Crystal, Symmetry, System, Theory, Remark, Result
"thermal atomic layer deposition of Ru on Ru(0001) from RuH2(PF3)4 and H2O, with RuH2(PF3)4 dosed first", -, "doses: 10 Pa for 2 s then 100 Pa for 10 s, with 5 s purges", a mean-field microkinetic model on r2SCAN+rVV10//rev-vdW-DF2 (worse than guessing on published processes), "this model missed its lab check; unlimited, CVD-like growth from an endless supply of gas, with solid RuO2 favoured; the precursor alone deposits more if its residues can form a compound; not yet steady", net Ru growth per cycle (400 °C) 0.54 atoms/nm²
amorphous oxide of Ga and Zn in the atomic ratio 5:1, -, "Ga atom (bonded to 5 O at 1.82 to 2.04 Å), pristine, quenched model 3", LAK on r2SCAN geometries, such values missed their lab check; a learned potential made the glass, quadrupole coupling C_Q of ⁷¹Ga -15.8 MHz
"(Sr, Hf)-codoped w-GaN with Sr on 25% and Hf on 25% of cation sites", -, "zero stress, single Ga24Sr12Hf12N48 SQS, homogeneous polarization switching via the nonpolar h-BN-like phase", DFT-r2SCAN, the same calculation in r2SCAN+rVV10 missed its lab check; real films switch at far lower fields, intrinsic coercive field from the path's steepest slope (forward) 30.7 MV/cm; intrinsic coercive field from the path's steepest slope (backward) 23.2 MV/cm
clean Si(111)-2×2 with adatoms, -, "reaction Si3H8(g) → Si2H5* + SiH3* (dissociative adsorption; Si2H5 goes to the Si adatom and SiH3 to the Si rest atom) at an adatom and the nearest rest atom (bare Si and bare Si), 1.54 nm² cell", r2SCAN+rVV10, "its k-points omit Γ, so the gap may be too wide", "highest occupied level of the slab (before the step, relative to vacuum) -5.13 eV; lowest unoccupied level of the slab (before the step, relative to vacuum) -4.34 eV"
amorphous SiO2 surface carrying 4.1 × 10¹⁴ OH/cm², -, "band of the Si-O stretch of O bonded to Hf and Si (the lower in wavenumber of 2 such; 3 modes per cell) at the reacting site after the step O-H* + (O)2Hf(NEtMe)2* → (O)3Hf(NEtMe)* + HNEtMe (earlier: Hf(NEtMe)4 binds at O-H and loses NEtMe as HNEtMe, then the grafted group loses NEtMe as HNEtMe to another O-H), cell covering 1.5 square nanometres", r2SCAN+rVV10, "such values missed their lab check in r2SCAN+rVV10; one small patch, and a learned potential made the glass; the product may have lower forms", harmonic wavenumber of the band's lowest mode 946 cm-1; harmonic wavenumber of the band's highest mode 995 cm-1; harmonic wavenumber (as seen by a field normal to the surface) 984 cm-1; harmonic wavenumber (as seen by a field parallel to the surface) 964 cm-1
amorphous In-Ga oxide (In:Ga = 2:1), -, "O atom (bonded to 1 In and 2 Ga; 3.97 Å from the defect) at interstitial H (charge -1; as a hydroxyl; nearest metals In at 2.4 Å, In at 2.5 Å, In at 2.5 Å, In at 2.6 Å and Ga at 3.0 Å)", DFT-r2SCAN, "not checked against measurements; a learned potential made the glass; metals trap two of the electrons, and in HSE06 such forms are almost never as stable as charge +1; includes a lasting rearrangement of the glass; without the cell's charged background, about 0.2 eV higher per unit of positive charge; with the core hole its sign may differ", initial-state O 1s binding-energy shift (relative to its element's mean in the defect-free film) 0.21 eV; initial-state O 1s binding-energy shift (relative to the same atom without the defect) 0.01 eV
alpha-GeTe, R3m, interstitial Al, r2SCAN+rVV10 with HSE06 band edges, a charge may not be stable; a lower state may be missing; this method missed its lab check, highest stable charge 3 e
gas-phase dissociative ionization e⁻ + YCl3(OMe2) → YCl2(OMe2) + Cl⁺ + 2 e⁻, -, -, CCSD(T)//ωB97X-D3(BJ), not checked against measurements, thermochemical threshold energy at 0 K 18.55 eV
the reaction Ru(chd)(CO)3* → Ru(cyclo[CH2CHCHCHCHCH])(CO)3* + H* on Ru/Si-terminated CsCl-type RuSi(110), -, "chd: 1,3-cyclohexadiene", harmonic transition-state theory on optB88-vdW//rev-vdW-DF2, "the same calculation in rev-vdW-DF2 missed its lab check on barriers; an adsorbate's ring lies on the surface, and has nearly left its metal; the barrier may be too low, as DFT didn't follow the whole path; the barrier may be far too high, as the path may not begin at the reactant's lowest pose", "log10 of the backward rate constant in s⁻¹ (300 °C, per site at unit coverages) -1.9"
reaction 2 Ni(iPr-dad)2(g) + 6 Al(CH3)3(g) → Ni2Al3(s) + 3 AlH(CH3)2(g) + 12 CH3CCH(g) + 8 HCN(g) + 41/2 H2(g), -, "iPr-dad: 1,4-diisopropyl-1,4-diazabutadiene", ωB97M(2) with measured sublimation enthalpies and rev-vdW-DF2's formation energy of the solid, the same calculation in ωB97M-V missed its lab check, reaction enthalpy at 298 K 35.98 eV
bare Ir(111), -, "band of the bend of CH bonded to two C and Ru (mixed with the C-C stretch of CH bonded to two C and Ru; the 3rd highest in wavenumber of 6 such; 2 modes per cell) at the reacting site after the step RuCp2 → Ru(C5H5)* + C5H5*, 1.0 nm² cell", DFT-PBEsol, such values missed their lab check in r2SCAN+rVV10; the product may have lower forms, harmonic wavenumber (intensity-weighted mean) 1038 cm-1
gaseous BMe2(NiPr2), -, name: (diisopropylamino)dimethylborane, ωB97M-V//ωB97X-D3(BJ), -, N 2p share of the orbital emptied by vertical ionization 63 %; C 2p share of the orbital emptied by vertical ionization 18 %; B 2p share of the orbital emptied by vertical ionization 11 %; H 1s share of the orbital emptied by vertical ionization 5 %; root-mean-square radius of the orbital emptied by vertical ionization 1.7 Å